{"compound": "CsTa12W14Sb4 (cesium tantalum tungsten antimonide)", "space_group": "P4/mmm, #123", "method": "DFT-r2SCAN", "ρ_calc [g/cm3]": 14.49, "formation energy with respect to competing phases [meV/atom]": 38, "crystal binding energy relative to isolated atoms [eV atom⁻¹]": 7.16, "density of states at the Fermi energy [per eV per atom]": 0.35}
{"compound": "intermetallic FeCo2Ni2", "space_group": "P4/mmm, #123", "method": "DFT-r2SCAN", "ρ_calc [g/cm3]": 8.90, "formation energy with respect to competing phases [meV/atom]": 30, "crystal binding energy relative to isolated atoms [eV atom⁻¹]": 4.76, "density of states at the Fermi energy [per eV per atom]": 0.54}
{"compound": "Zr4SnB2N2", "space_group": "P-6m2", "method": "DFT-PBEsol", "ρ_calc [g/cm3]": 7.33, "formation energy with respect to competing phases [meV/atom]": 56, "density of states at the Fermi energy [per eV per atom]": 0.42}
{"compound": "Mg26TiO27", "space_group": "Fm-3m", "method": "DFT-r2SCAN", "ρ_calc [g/cm3]": 3.65, "formation energy with respect to competing phases [meV/atom]": 29, "crystal binding energy relative to isolated atoms [eV atom⁻¹]": 5.27}
{"compound": "AlTi36N40 (aluminum titanium nitride)", "space_group": "P4, #75", "method": "DFT-r2SCAN", "ρ_calc [g/cm3]": 5.14, "formation energy with respect to competing phases [meV/atom]": 12, "crystal binding energy relative to isolated atoms [eV atom⁻¹]": 6.60, "density of states at the Fermi energy [per eV per atom]": 0.29}
{"compound": "SbSeS5", "space_group": "P1, #1", "method": "r2SCAN+rVV10", "ρ_calc [g/cm3]": 3.03, "formation energy with respect to competing phases [meV/atom]": 106, "crystal binding energy relative to isolated atoms [eV atom⁻¹]": 2.99}
{"compound": "intermetallic SrHg2In", "space_group": "Cmcm, #63", "method": "r2SCAN+rVV10", "ρ_calc [g/cm3]": 9.40, "formation energy with respect to competing phases [meV/atom]": 50, "crystal binding energy relative to isolated atoms [eV atom⁻¹]": 1.96, "density of states at the Fermi energy [per eV per atom]": 0.48}
{"compound": "WReC", "space_group": "P63mc", "method": "DFT-r2SCAN", "ρ_calc [g/cm3]": 17.66, "formation energy with respect to competing phases [meV/atom]": 132, "crystal binding energy relative to isolated atoms [eV atom⁻¹]": 7.69, "density of states at the Fermi energy [per eV per atom]": 0.65}
{"compound": "HgAg4Ge2S7", "space_group": "Cc, #9", "expt.": "density = 5.321 g/cm³ (monoclinic, calculated from X-ray cell)", "method": "DFT-r2SCAN", "ρ_calc [g/cm3]": 5.24, "formation energy with respect to competing phases [meV/atom]": 3, "crystal binding energy relative to isolated atoms [eV atom⁻¹]": 3.18}
{"compound": "InNb2O5 (indium niobium oxide)", "space_group": "Pnma, #62", "method": "DFT-r2SCAN", "ρ_calc [g/cm3]": 4.67, "formation energy with respect to competing phases [meV/atom]": 88, "crystal binding energy relative to isolated atoms [eV atom⁻¹]": 6.13, "density of states at the Fermi energy [per eV per atom]": 0.21}
{"compound": "intermetallic HfNbAl2", "space_group": "I4/mmm, #139", "method": "DFT-r2SCAN", "ρ_calc [g/cm3]": 7.68, "formation energy with respect to competing phases [meV/atom]": 71, "crystal binding energy relative to isolated atoms [eV atom⁻¹]": 5.39, "density of states at the Fermi energy [per eV per atom]": 0.44}
{"compound": "Hf4VTe4", "space_group": "I4/m", "method": "DFT-PBEsol", "ρ_calc [g/cm3]": 10.43, "formation energy with respect to competing phases [meV/atom]": 18, "density of states at the Fermi energy [per eV per atom]": 0.48}
{"compound": "Ru2TeS3", "space_group": "P2_1, #4", "method": "r2SCAN+rVV10", "ρ_calc [g/cm3]": 7.07, "crystal binding energy relative to isolated atoms [eV atom⁻¹]": 4.73}
{"compound": "W3NiGa2C (tungsten nickel gallium carbide)", "space_group": "Fd-3m, #227", "method": "DFT-r2SCAN", "ρ_calc [g/cm3]": 14.21, "formation energy with respect to competing phases [meV/atom]": 118, "crystal binding energy relative to isolated atoms [eV atom⁻¹]": 6.07, "density of states at the Fermi energy [per eV per atom]": 0.50}
{"compound": "NaLi3Cd2In4S10", "space_group": "P21", "method": "r2SCAN+rVV10", "ρ_calc [g/cm3]": 3.66, "formation energy with respect to competing phases [meV/atom]": 20, "crystal binding energy relative to isolated atoms [eV atom⁻¹]": 3.54}
{"compound": "Ni4B2P", "space_group": "Pnma", "method": "DFT (LDA)", "ρ_calc [g/cm3]": 7.68, "formation energy with respect to competing phases [meV/atom]": 79, "density of states at the Fermi energy [per eV per atom]": 0.48}
{"compound": "intermetallic ScCoSn", "space_group": "F-43m, #216", "method": "DFT-r2SCAN", "ρ_calc [g/cm3]": 6.14, "crystal binding energy relative to isolated atoms [eV atom⁻¹]": 4.35}
{"compound": "InBe31AsTe31", "space_group": "Cm, #8", "method": "DFT-r2SCAN", "ρ_calc [g/cm3]": 5.01, "formation energy with respect to competing phases [meV/atom]": 16, "crystal binding energy relative to isolated atoms [eV atom⁻¹]": 3.47}
{"compound": "Bi6IrO12 (bismuth iridium oxide)", "space_group": "R-3, #148", "method": "DFT-r2SCAN", "ρ_calc [g/cm3]": 9.44, "formation energy with respect to competing phases [meV/atom]": 17, "crystal binding energy relative to isolated atoms [eV atom⁻¹]": 4.07}
{"compound": "InGaAs2", "space_group": "Pna21", "method": "DFT-r2SCAN", "ρ_calc [g/cm3]": 5.45, "formation energy with respect to competing phases [meV/atom]": 17, "crystal binding energy relative to isolated atoms [eV atom⁻¹]": 3.14}
{"compound": "W7Tc5Zn2Si22 (tungsten technetium zinc silicide)", "space_group": "P4/mmm, #123", "method": "DFT-r2SCAN", "ρ_calc [g/cm3]": 8.81, "formation energy with respect to competing phases [meV/atom]": 20, "crystal binding energy relative to isolated atoms [eV atom⁻¹]": 5.73, "density of states at the Fermi energy [per eV per atom]": 0.11}
{"compound": "RuBe2H6", "space_group": "C2/m", "method": "DFT-r2SCAN", "ρ_calc [g/cm3]": 2.97, "formation energy with respect to competing phases [meV/atom]": 31, "crystal binding energy relative to isolated atoms [eV atom⁻¹]": 3.21}
{"compound": "intermetallic Pt2FeGa", "space_group": "I4/mmm, #139", "method": "DFT-r2SCAN", "ρ_calc [g/cm3]": 15.03, "formation energy with respect to competing phases [meV/atom]": 56, "crystal binding energy relative to isolated atoms [eV atom⁻¹]": 5.18, "density of states at the Fermi energy [per eV per atom]": 0.32}
{"compound": "IrSi2 (iridium silicide)", "space_group": "P4/mbm, #127", "method": "DFT-r2SCAN", "ρ_calc [g/cm3]": 9.23, "crystal binding energy relative to isolated atoms [eV atom⁻¹]": 5.99, "density of states at the Fermi energy [per eV per atom]": 0.36}